Simulation summary

Q: What does r2SCAN+SOC give for Rb5LiNiSi2O8 in C2/c, no. 15?
A: The valence-band spin-splitting energy is 0.00 meV, the valence-band spin-splitting constant is 0.00 eV Å, the SOC-induced conduction-band spin splitting is 0.00 meV and the conduction-band spin-splitting coefficient α is 0.00 eV Å.

Task: estimate the r²SCAN result for Zr4GeN2 in Cmcm (remark: metallic, and in good metals electrons carry most of the heat).
Answer: B/G ratio 1.90, longitudinal wave speed cL 6.61 km/s, shear sound velocity 3.68 km/s, average sound velocity 4.09 km/s, Debye characteristic temperature 488 K and glass limit of κ_lat 1.2 W m⁻¹ K⁻¹

Task: estimate the HSE06 result for BaCdS2 in Pnma, no. 62.
Answer: calculated VBM–CBM gap 2.65 eV

Task: estimate the r²SCAN result for TaNb2W2Mo4 in C2/m, no. 12.
Answer: elastic constant C11 377 GPa, elastic constant C12 155 GPa, elastic constant C13 211 GPa, elastic constant C22 439 GPa, elastic constant C23 163 GPa and elastic constant C33 394 GPa